Computed values

rev-vdW-DF2 gives tBuCOOH adsorbed on Ru(0001), with a quarter layer of O in hcp hollows (2×2) (molecularly adsorbed at 0.99 per nm²) a min. d(O–Ru), adsorbate O to surface Ru of 2.12 angstrom.